First-principles data

r²SCAN gives Ga4Ir4Mg3 (space group No. 71) a density of states at the Fermi level with spin-orbit coupling of 0.36 per eV per atom.

r²SCAN predicts that SnFe3 (space group No. 221) has a Fe 3d contribution to N(EF) in states per eV per Fe atom of 0.36, a Sn 5s contribution to N(EF) in states per eV per Sn atom of 0.038 and a Sn 5p contribution to N(EF) in states per eV per Sn atom of 0.28.

r²SCAN+rVV10 shifted to the HSE06 gap gives Ag2PtCl6 (space group R-3) a no(589 nm) of 2.39 and a refractive index at 589 nm for light polarized along c of 2.27.

r²SCAN+rVV10 gives C10H16I2N2O2 (space group P21/c) a Vzz(O) of -12.9 ×10²¹ V/m², an oxygen electric field gradient (EFG) asymmetry parameter of 0.86, an O quadrupolar coupling magnitude of 8.00 MHz, a max. NQR freq. (O) of 2.17 MHz, a Vzz(N) of 2.75 ×10²¹ V/m² and a nitrogen electric field gradient (EFG) asymmetry parameter of 0.37.